DFT results

compound  symmetry  system  method  remark  result
LaRuAsO  #129  -  DFT-PBEsol  -  electronic DOS in a window of about ±0.2 eV centered on the Fermi energy 0.269 states/eV per atom
TaPt8  #139  [100] axis strained uniaxially by -1.6%  DFT (r2SCAN)  -  electronic DOS in a window of about ±0.2 eV centered on the Fermi energy 0.832 states/eV per atom; strain-induced change in total energy 3.216 meV per atom; applied uniaxial stress (σ > 0 for tension) -4.283 GPa
Au2PdInSb  #156  -  rVV10  -  electronic DOS in a window of about ±0.2 eV centered on the Fermi energy 0.477 states/eV per atom
Co2CrSe4  #111  -  rVV10  -  electronic DOS in a window of about ±0.2 eV centered on the Fermi energy 0.789 states/eV per atom; spin polarisation in the vicinity of the Fermi level 56.75 %; VRH shear modulus G 11.32 GPa; VRH Young's modulus 30.26 GPa; second-order elastic constant C11 81.52 GPa; second-order elastic constant C12 9.89 GPa
Ti2SSe3  #6  [100] axis strained uniaxially by -3%  HSE06+D3(BJ)  -  electronic DOS in a window of about ±0.2 eV centered on the Fermi energy 0.111 states/eV per atom; strain-induced change in total energy 3.659 meV per atom; applied uniaxial stress (σ > 0 for tension) -2.065 GPa
Ta2ZrSi2C5  #156  at the lattice parameters of Ta2TiSi2C5  OFR2  -  electronic DOS in a window of about ±0.2 eV centered on the Fermi energy 0.350 states/eV per atom
YCo2Ag  P4/mmm  on the lattice of ScCo2Ag  SCAN+rVV10  doubtful: it relaxed to a cell whose proportions differ from the given one's by over 8%  electronic DOS in a window of about ±0.2 eV centered on the Fermi energy 0.529 states/eV per atom; average Fermi velocity 3.687 10⁵ m/s; spin polarisation in the vicinity of the Fermi level -35.47 %; maximum spin magnetic moment on a single atom 1.362 μ_B
VPt2Al  #225  -  BLYP  -  electronic DOS in a window of about ±0.2 eV centered on the Fermi energy 1.104 states/eV per atom; average Fermi velocity 2.725 10⁵ m/s; spin polarisation in the vicinity of the Fermi level 50.23 %; maximum spin magnetic moment on a single atom 1.758 μ_B
MgCdCo2O4  R3m  -  DFT (r2SCAN)  not the ground state  electronic DOS in a window of about ±0.2 eV centered on the Fermi energy 0.253 states/eV per atom; spin polarisation in the vicinity of the Fermi level -94.24 %; maximum spin magnetic moment on a single atom 2.523 μ_B
Zr3In2Ga  #123  -  LDA+SOC  -  electronic DOS in a window of about ±0.2 eV centered on the Fermi energy 0.751 states/eV per atom
Ta4W2Ti3  #164  at the lattice parameters of Ta4W2Mo3  r²SCAN+SOC  -  electronic DOS in a window of about ±0.2 eV centered on the Fermi energy 1.354 states/eV per atom
Cu5Sn  #12  at the lattice parameters of Pt5Sn  DFT-PBEsol  -  electronic DOS in a window of about ±0.2 eV centered on the Fermi energy 0.320 states/eV per atom
NbAg4  #87  -3% biaxial strain parallel to (001)  LAK  -  electronic DOS in a window of about ±0.2 eV centered on the Fermi energy 0.761 states/eV per atom
MgCaNi2P2  #164  -  HSEsol  -  electronic DOS in a window of about ±0.2 eV centered on the Fermi energy 0.287 states/eV per atom
LiAgAsCl6  #5  -  hybrid DFT (HSE06)  doubtful: the average over energy may be far from the value at the Fermi level itself, and can even change the other way  electronic DOS in a window of about ±0.2 eV centered on the Fermi energy 0.361 states/eV per atom
A15 Ta3Au  -  [001] axis strained by +1%, remaining dimensions unchanged  HSE12s  -  electronic DOS in a window of about ±0.2 eV centered on the Fermi energy 1.123 states/eV per atom; strain-induced change in total energy 2.176 meV per atom; applied uniaxial stress (σ > 0 for tension) 4.091 GPa
Y3InN  #221  +2.25% biaxial strain in (001), no Poisson relaxation  DFT-PBEsol  -  electronic DOS in a window of about ±0.2 eV centered on the Fermi energy 0.405 states/eV per atom; polarization-averaged intraband plasma energy 3.044 eV; ωp (basal plane) 3.072 eV; c-axis unscreened plasma energy 2.987 eV; product of resistivity and electron mean free path, averaged over directions 23.45 10⁻¹⁶ Ω m²; ρλ figure of merit for basal-plane transport 23.01 10⁻¹⁶ Ω m²
VTi3C4  #65  -  HISS  -  electronic DOS in a window of about ±0.2 eV centered on the Fermi energy 0.182 states/eV per atom
La3ZnIn2  P4/mmm  +1.5% biaxial strain in the (001) plane  hybrid DFT (HSE06)  -  electronic DOS in a window of about ±0.2 eV centered on the Fermi energy 0.609 states/eV per atom; strain-induced change in total energy 2.897 meV per atom; half-trace of the in-plane stress tensor (compression negative) 0.953 GPa
VSnSSe3  #8  at the lattice parameters of ZrSnSSe3  r²SCAN+D3(BJ)  -  electronic DOS in a window of about ±0.2 eV centered on the Fermi energy 0.329 states/eV per atom; spin polarisation in the vicinity of the Fermi level 92.44 %; maximum spin magnetic moment on a single atom 1.420 μ_B
Zr4AlGe  #97  -  DFT-PBEsol  -  electronic DOS in a window of about ±0.2 eV centered on the Fermi energy 0.751 states/eV per atom; VRH shear modulus G 70.34 GPa; VRH Young's modulus 175.8 GPa; second-order elastic constant C11 176.3 GPa; second-order elastic constant C12 82.56 GPa; second-order elastic constant C13 81.76 GPa
Cr3C  #71  -  hybrid DFT (HSE06)  -  electronic DOS in a window of about ±0.2 eV centered on the Fermi energy 0.583 states/eV per atom; average Fermi velocity 4.428 10⁵ m/s
TaSb2  #129  -  DFT-PBEsol  -  electronic DOS in a window of about ±0.2 eV centered on the Fermi energy 0.566 states/eV per atom; polarization-averaged intraband plasma energy 3.708 eV; ωp (basal plane) 4.141 eV; c-axis unscreened plasma energy 2.636 eV; product of resistivity and electron mean free path, averaged over directions 17.63 10⁻¹⁶ Ω m²; ρλ figure of merit for basal-plane transport 15.00 10⁻¹⁶ Ω m²
TiRh4Pt  #216  -  SCAN+rVV10  -  electronic DOS in a window of about ±0.2 eV centered on the Fermi energy 1.405 states/eV per atom